the aqueous conversion of [Hf(HPO4)(H2PO4)(OH)(H2O)3] (pentagonal bipyramidal, singlet, ligand bound by 3 phosphoryl O, protonated at phosphoryl O ×3) to [Hf(HPO4)(H2PO4)(OH)(H2O)4] (pentagonal bipyramidal, singlet, ligand bound by 2 phosphoryl O, protonated at phosphoryl O ×3) (balanced by liquid water; ligand, in any protonation state: phosphate) was studied in PBE0-D3(BJ)/SMD//B3LYP-D4 with no outer waters (remark: not checked against measurements), where its standard Gibbs energy change at 25 °C equals 25.9 kJ/mol.
Within ωB97M-V/SMD//B3LYP-D4 with no outer waters, the aqueous conversion of [Zn(C3H4N2)(OH)(H2O)3]⁺ (trigonal bipyramidal, singlet, ligand bound by 1 ring N, protonated at ring N) to [Zn(C3H3N2)(H2O)5]⁺ (octahedral, singlet, ligand bound by 1 ring N) (balanced by liquid water; ligand, in any protonation state: pyrazole) (remark: not checked against measurements) is found to have a standard Gibbs energy change at 25 °C of 8.4 kJ/mol.
Within ωB97M-V/SMD//B3LYP-D4 with no outer waters, the aqueous conversion of [BiF2(OH)(H2O)2] (distorted square pyramidal, singlet) to [BiF2(OH)(H2O)3] (octahedral, singlet) (atom balance closed with H2O(liq)) (remark: not checked against measurements) is found to have a standard Gibbs energy change at 25 °C of 9.5 kJ/mol.
the aqueous conversion of [Ru(C4H13N3)(H2O)3]³⁺ (octahedral, doublet, ligand bound by 3 amine N) to [Ru(C4H14N3)(OH)(H2O)3]³⁺ (octahedral, doublet, ligand bound by 2 amine N, protonated at amine N) (balanced by liquid water; ligand, in any protonation state: diethylenetriamine) was studied in ωB97M-V/SMD//B3LYP-D4 with no outer waters (remark: not checked against measurements), where its standard Gibbs energy change at 25 °C equals 17.9 kJ/mol.
Within r²SCAN-D4/SMD//B3LYP-D4 with no outer waters, the aqueous conversion of [Ge(C6H4O7)(OH)2(H2O)]²⁻ (octahedral, singlet, ligand bound by 1 alcohol O and 2 carboxyl O) to [Ge(C6H5O7)(OH)3]²⁻ (octahedral, singlet, ligand bound by 1 alcohol O and 2 carboxyl O, protonated at carboxyl O) (balanced by liquid water; ligand, in any protonation state: citrate) (remark: not checked against measurements) is found to have a standard Gibbs energy change at 25 °C of -13.9 kJ/mol.
Within LC-ωPBE-D3(BJ)/SMD//B3LYP-D4 with no outer waters, the aqueous conversion of [HfF(OH)2(H2O)4]⁺ (pentagonal bipyramidal, singlet) to [HfF(OH)2(H2O)5]⁺ (dodecahedral, singlet) (atom balance closed with H2O(liq)) (remark: not checked against measurements) is found to have a standard Gibbs energy change at 25 °C of 28.0 kJ/mol.
the aqueous conversion of [YF4(OH)(H2O)]²⁻ (octahedral, singlet) to [YF4(OH)(H2O)2]²⁻ (pentagonal bipyramidal, singlet) (atom balance closed with H2O(liq)) was studied in ωB97M-V/SMD//B3LYP-D4 with 12 explicit outer waters and a learned potential's vibrations (remark: not checked against measurements; unsure by about 10 kJ/mol), where its standard Gibbs energy change at 25 °C equals 33.0 kJ/mol.
Within LC-ωPBE-D3(BJ)/SMD//B3LYP-D4 with no outer waters, the aqueous conversion of [WO2(O2)(OH)]⁻ (roughly trigonal bipyramidal, singlet, ligand bound by 2 O) to [WO(O2)(OH)3]⁻ (pentagonal pyramidal, singlet, ligand bound by 2 O) (balanced by liquid water; ligand, in any protonation state: peroxide) (remark: not checked against measurements) is found to have a standard Gibbs energy change at 25 °C of 28.7 kJ/mol.
the aqueous process yielding the trigonal-bipyramidal anion [HfCl2(OH)3]⁻ from the octahedral anion [HfCl2(OH)3(H2O)]⁻ (singlet reactant and product) (atom balance closed with H2O(liq)) was studied in PBE0-D3(BJ)/SMD//B3LYP-D4 with no outer waters (remark: not checked against measurements), where its standard Gibbs energy change at 25 °C equals 13.2 kJ/mol.
the aqueous conversion of [CeCl2(H2O)7]⁺ (capped square antiprismatic, doublet) to [CeCl2(H2O)6]⁺ (square antiprismatic, doublet) (balanced by liquid water) was studied in r²SCAN-D4/SMD//B3LYP-D4 with no outer waters (remark: not checked against measurements; Ce's f orbital was held fixed, which can move it by several kJ/mol), where its standard Gibbs energy change at 25 °C equals 2.7 kJ/mol.
the aqueous conversion of [Ce(C3H3O4)(OH)(H2O)6]²⁺ (square antiprismatic, singlet, ligand bound by 1 carboxyl O, protonated at carboxyl O) to [Ce(C3H3O4)(OH)(H2O)5]²⁺ (pentagonal bipyramidal, singlet, ligand bound by 1 carboxyl O, protonated at carboxyl O) (balanced by liquid water; ligand, in any protonation state: malonate) was studied in r²SCAN-D4/SMD//B3LYP-D4 with no outer waters (remark: not checked against measurements), where its standard Gibbs energy change at 25 °C equals 15.8 kJ/mol.
Within LC-ωPBE-D3(BJ)/SMD//B3LYP-D4 with no outer waters, the aqueous conversion of [Al(C7H4O3)(H2O)4]⁺ (octahedral, singlet, ligand bound by 1 carboxyl O and 1 phenolic O) to [Al(C7H5O3)(OH)(H2O)3]⁺ (octahedral, singlet, ligand bound by 1 carboxyl O and 1 phenolic O, protonated at carboxyl O) (balanced by liquid water; ligand, in any protonation state: salicylate) (remark: not checked against measurements) is found to have a standard Gibbs energy change at 25 °C of 21.3 kJ/mol.
Within LC-ωPBE-D3(BJ)/SMD//B3LYP-D4 with no outer waters, the aqueous conversion of [Hf(C2H5O7P2)(OH)(H2O)3] (pentagonal bipyramidal, singlet, ligand bound by 3 phosphoryl O, protonated at alcohol O and phosphoryl O) to [Hf(C2H6O7P2)(OH)2(H2O)] (octahedral, singlet, ligand bound by 1 alcohol OH and 2 phosphoryl O, protonated at coordinated alcohol O and phosphoryl O ×2) (balanced by liquid water; ligand, in any protonation state: 1-hydroxyethane-1,1-diphosphonate) (remark: not checked against measurements) is found to have a standard Gibbs energy change at 25 °C of -3.2 kJ/mol.
the aqueous conversion of [Mn(NH2OH)(H2O)5]²⁺ (octahedral, sextet, ligand bound by 1 O on N, protonated at amine N) to [Mn(NH2OH)(H2O)5]²⁺ (octahedral, sextet, ligand bound by 1 amine N, protonated at O on N) (ligand, in any protonation state: hydroxylamine) was studied in ωB97M-V/SMD//B3LYP-D4 with 12 explicit outer waters and a learned potential's vibrations (remark: not checked against measurements; unsure by about 10 kJ/mol), where its standard Gibbs energy change at 25 °C equals 11.0 kJ/mol.
the aqueous conversion of [TeO(C2O4)(OH)3]⁻ (distorted octahedral, singlet, ligand bound by 2 carboxyl O) to [Te(C2O4)(OH)5]⁻ (octahedral, singlet, ligand bound by 1 carboxyl O) (balanced by liquid water; ligand, in any protonation state: oxalate) was studied in LC-ωPBE-D3(BJ)/SMD//B3LYP-D4 with no outer waters (remark: not checked against measurements), where its standard Gibbs energy change at 25 °C equals 14.5 kJ/mol.
the aqueous conversion of [Pb(C3H4N2)(OH)(H2O)2]⁺ (distorted seesaw, singlet, ligand bound by 1 ring N, protonated at ring N) to [Pb(C3H4N2)(OH)(H2O)]⁺ (trigonal pyramidal, singlet, ligand bound by 1 ring N, protonated at ring N) (balanced by liquid water; ligand, in any protonation state: pyrazole) was studied in LC-ωPBE-D3(BJ)/SMD//B3LYP-D4 with no outer waters (remark: not checked against measurements), where its standard Gibbs energy change at 25 °C equals -5.6 kJ/mol.
Within ωB97M-V/SMD//B3LYP-D4 with no outer waters, the aqueous conversion of [In(C3H6NO3)(H2O)4]²⁺ (octahedral, singlet, ligand bound by 1 amine N and 1 carboxyl O, protonated at alcohol O) to [In(C3H6NO3)(H2O)5]²⁺ (capped octahedral, singlet, ligand bound by 1 amine N and 1 carboxyl O, protonated at alcohol O) (balanced by liquid water; ligand, in any protonation state: L-serinate) (remark: not checked against measurements) is found to have a standard Gibbs energy change at 25 °C of 23.7 kJ/mol.
the aqueous conversion of [Zn(C4H4O6)(H2O)5] (octahedral, singlet, ligand bound by 1 carboxyl O, protonated at alcohol O ×2) to [Zn(C4H4O6)(H2O)3] (octahedral, singlet, ligand bound by 1 alcohol OH and 2 carboxyl O, protonated at alcohol O and coordinated alcohol O) (balanced by liquid water; ligand, in any protonation state: L-tartrate) was studied in LC-ωPBE-D3(BJ)/SMD//B3LYP-D4 with no outer waters (remark: not checked against measurements), where its standard Gibbs energy change at 25 °C equals -15.6 kJ/mol.
Within PBE0-D3(BJ)/SMD//B3LYP-D4 with no outer waters, the aqueous conversion of [Cu(C3H4N2)(H2O)3]⁺ (roughly seesaw, singlet, ligand bound by 1 ring N, protonated at ring N) to [Cu(C3H4N2)(H2O)]⁺ (linear, singlet, ligand bound by 1 ring N, protonated at ring N) (balanced by liquid water; ligand, in any protonation state: pyrazole) (remark: not checked against measurements) is found to have a standard Gibbs energy change at 25 °C of -10.7 kJ/mol.
Within ωB97M-V/SMD//B3LYP-D4 with no outer waters, the aqueous conversion of [Au(C2H5NO2)(OH)(H2O)2]²⁺ (square planar, singlet, ligand bound by 1 amine N, protonated at carboxyl O) to [Au(C2H4NO2)(H2O)2]²⁺ (square planar, singlet, ligand bound by 1 amine N and 1 carboxyl O) (balanced by liquid water; ligand, in any protonation state: glycinate) (remark: not checked against measurements) is found to have a standard Gibbs energy change at 25 °C of -11.6 kJ/mol.
the aqueous conversion of [In(C4H4O6)(H2O)4]⁺ (octahedral, singlet, ligand bound by 1 alcohol O and 1 carboxyl O, protonated at alcohol O and carboxyl O) to [In(C4H4O6)(H2O)3]⁺ (octahedral, singlet, ligand bound by 1 alcohol OH and 2 carboxyl O, protonated at alcohol O and coordinated alcohol O) (balanced by liquid water; ligand, in any protonation state: L-tartrate) was studied in ωB97M-V/SMD//B3LYP-D4 with 12 explicit outer waters and a learned potential's vibrations (remark: not checked against measurements; unsure by about 10 kJ/mol), where its standard Gibbs energy change at 25 °C equals 15.0 kJ/mol.
Within r²SCAN-D4/SMD//B3LYP-D4 with no outer waters, the aqueous conversion of [AsO2(C2H3O2)(OH)]⁻ (distorted tetrahedral, singlet, ligand bound by 1 carboxyl O) to [AsO(C2H3O2)(OH)3]⁻ (trigonal bipyramidal, singlet, ligand bound by 1 carboxyl O) (balanced by liquid water; ligand, in any protonation state: acetate) (remark: not checked against measurements) is found to have a standard Gibbs energy change at 25 °C of 1.2 kJ/mol.
the aqueous conversion of [Ti(NH2O)(OH)3(H2O)] (octahedral, singlet, ligand bound by 1 O on N and 1 amine N) to [Ti(NH2O)(OH)3(H2O)2] (pentagonal bipyramidal, singlet, ligand bound by 1 O on N and 1 amine N) (balanced by liquid water; ligand, in any protonation state: hydroxylamine) was studied in ωB97M-V/SMD//B3LYP-D4 with 12 explicit outer waters and a learned potential's vibrations (remark: not checked against measurements; unsure by about 10 kJ/mol), where its standard Gibbs energy change at 25 °C equals 17.0 kJ/mol.
the aqueous conversion of [Pb(C2H7NO)(H2O)3]²⁺ (square pyramidal, singlet, ligand bound by 1 alcohol OH and 1 amine N, protonated at coordinated alcohol O) to [Pb(C2H7NO)(H2O)4]²⁺ (pentagonal pyramidal, singlet, ligand bound by 1 alcohol OH and 1 amine N, protonated at coordinated alcohol O) (balanced by liquid water; ligand, in any protonation state: ethanolamine) was studied in ωB97M-V/SMD//B3LYP-D4 with 12 explicit outer waters and a learned potential's vibrations (remark: not checked against measurements; unsure by about 10 kJ/mol; a structure keeps a stray imaginary mode), where its standard Gibbs energy change at 25 °C equals 11.0 kJ/mol.
the aqueous process yielding the trigonal-bipyramidal anion [GeCl5]⁻ from the octahedral anion [GeCl5(H2O)]⁻ (singlet reactant and product) (atom balance closed with H2O(liq)) was studied in r²SCAN-D4/SMD//B3LYP-D4 with no outer waters (remark: not checked against measurements), where its standard Gibbs energy change at 25 °C equals -9.8 kJ/mol.
Within PBE0-D3(BJ)/SMD//B3LYP-D4 with no outer waters, the aqueous conversion of [Co(C2H5O7P2)(H2O)4]⁻ (octahedral, quartet, ligand bound by 2 phosphoryl O, protonated at alcohol O and phosphoryl O) to [Co(C2H5O7P2)(H2O)3]⁻ (octahedral, quartet, ligand bound by 3 phosphoryl O, protonated at alcohol O and phosphoryl O) (balanced by liquid water; ligand, in any protonation state: 1-hydroxyethane-1,1-diphosphonate) (remark: not checked against measurements) is found to have a standard Gibbs energy change at 25 °C of 7.8 kJ/mol.
the aqueous conversion of [Ti(SO3)(OH)2(H2O)2] (distorted octahedral, singlet, ligand bound by 2 O) to [Ti(SO3)(OH)2(H2O)] (trigonal bipyramidal, singlet, ligand bound by 2 O) (balanced by liquid water; ligand, in any protonation state: sulfite) was studied in PBE0-D3(BJ)/SMD//B3LYP-D4 with no outer waters (remark: not checked against measurements), where its standard Gibbs energy change at 25 °C equals 4.7 kJ/mol.
Within PBE0-D3(BJ)/SMD//B3LYP-D4 with no outer waters, the aqueous conversion of [PbCl(OH)(H2O)2] (seesaw, singlet) to [PbCl(OH)(H2O)] (trigonal pyramidal, singlet) (atom balance closed with H2O(liq)) (remark: not checked against measurements) is found to have a standard Gibbs energy change at 25 °C of -7.7 kJ/mol.
the aqueous conversion of [SiO(H2SiO4)(H3SiO4)(OH)]²⁻ (tetrahedral, singlet, ligand bound by 2 O, protonated at O ×5) to [Si(H2SiO4)2(OH)2]²⁻ (tetrahedral, singlet, ligand bound by 2 O, protonated at O ×4) (balanced by liquid water; ligand, in any protonation state: silicate) was studied in r²SCAN-D4/SMD//B3LYP-D4 with no outer waters (remark: not checked against measurements), where its standard Gibbs energy change at 25 °C equals 10.3 kJ/mol.
Within ωB97M-V/SMD//B3LYP-D4 with no outer waters, the aqueous conversion of [ZrF2(H2O)6]²⁺ (dodecahedral, singlet) to [ZrF2(H2O)5]²⁺ (capped trigonal prismatic, singlet) (balanced by liquid water) (remark: not checked against measurements) is found to have a standard Gibbs energy change at 25 °C of 5.1 kJ/mol.
Within LC-ωPBE-D3(BJ)/SMD//B3LYP-D4 with no outer waters, the aqueous conversion of [In(NH3)2(OH)(H2O)3]²⁺ (distorted octahedral, singlet) to [In(NH3)2(OH)(H2O)2]²⁺ (trigonal bipyramidal, singlet) (balanced by liquid water) (remark: not checked against measurements) is found to have a standard Gibbs energy change at 25 °C of 4.2 kJ/mol.
Within ωB97M-V/SMD//B3LYP-D4 with no outer waters, the aqueous conversion of [Zn(CN)(H2O)5]⁺ (octahedral, singlet, ligand bound by 1 C) to [Zn(CN)(H2O)4]⁺ (trigonal bipyramidal, singlet, ligand bound by 1 C) (balanced by liquid water; ligand, in any protonation state: cyanide) (remark: not checked against measurements) is found to have a standard Gibbs energy change at 25 °C of -2.5 kJ/mol.